Calculated properties

[DFT-HSE06] NdTlS2 [#166]: largest spin moment on one atom = 2.837 μB
[DFT-HSE06] LiYF4 (YLF) [#88], Hf at the Y position, sublattice concentration 1/4 (remark: doubtful): largest spin moment on one atom = 0.517 μB
[PBEsol+SOC] CuSiO3 (copper metasilicate) [#51] (remark: not the ground state): largest spin moment on one atom = 0.634 μB, largest orbital moment on one atom, in size = 0.065 μB
[rVV10] MoVTe4 [#164] (remark: doubtful: the moment doesn't fit the electron count, so bands are partly filled on this k-mesh): largest spin moment on one atom = 1.032 μB
[AK13] Sr3CoPtO6 [#167]: largest spin moment on one atom = 2.615 μB
[HSEsol] CrMnO2F2 [Cmmm]: largest spin moment on one atom = 3.489 μB
[DFT-r2SCAN] Sr3Cr2O8 [#166], neutral vacancy on the O sublattice (2-fold site), 26-atom supercell (remark: doubtful: differences from other cells or methods may come from unequal k-meshes, smearings or other settings): largest spin moment on one atom = 1.829 μB
[DFT-PBEsol] Gd2O3 [Ia-3]: largest spin moment on one atom = 6.786 μB
[DFT (LDA)] CsReF6 [#148]: largest spin moment on one atom = 1.480 μB
[PBEsol+SOC] KMnCl3 [P4/mbm] (remark: not the ground state): largest spin moment on one atom = 4.455 μB, largest orbital moment on one atom, in size = 0.003 μB [experiment: KMnCl3 (orthorhombic, Pnma): ordered moment = 3.78 μB (for Mn, 1.4 K)]
[r²SCAN+SOC] M-type GdTaO4 [C2/c]: largest spin moment on one atom = 6.699 μB, largest orbital moment on one atom, in size = 0.007 μB
[WC] Li8TeSe3O16 [#3], neutral vacancy on the Li sublattice (site 5 of 5), 28-atom supercell (remark: doubtful: the cell, or its vacuum, may be too small for this result): largest spin moment on one atom = 0.300 μB
[DFT-HSE06] W2IrRh, (110) film, about 8 Å thick, with Co for the outermost Rh (remark: doubtful): largest spin moment on one atom = 1.802 μB
[DD-PBE0] wolframite-type zinc molybdate, Ge at the O position (2-fold site), 12.5% Ge substitution (remark: doubtful: differences from other cells or methods may come from unequal k-meshes, smearings or other settings): largest spin moment on one atom = 1.074 μB
[HSE12] Sn2MnTe4 [#12], (1 0 0) surface plane, 20.3 Å slab: largest spin moment on one atom = 4.415 μB
[DFT-HSE06] Rb2LiCrI6, (10-10) film, about 14 Å thick (on the ordered crystal's own axes), with Cl for the outermost I: largest spin moment on one atom = 3.025 μB